DFT results

A neutral Ga vacancy (site 1 of 4) in In4Ga4As7Sb [Pm] (32-atom cell, from the pure elements) was studied in DFT (PBEsol) (remark: doubtful), where its formation energy equals 2.1 eV. A v_Al^0 center (next to 8 Al and 4 W) in Al5RhW2 [P4/mmm] (32-atom cell, from the pure elements) was studied in PET-OMAD-S (machine-learned potential), where its formation energy equals 2.0 eV. Within PET-MAD-S 1.6 (machine-learned potential), a v_Ga^0 center (site 1 of 3) in B2Ga3P5 [R3m] (30-atom cell, from the pure elements) is found to have a formation energy of 3.4 eV. A neutral O interstitial in ZnAt2 [I-42d] (30-atom cell, Zn-rich) was studied in TM (remark: doubtful: it includes the strain energy of another functional's geometry), where its formation energy equals -0.2 eV.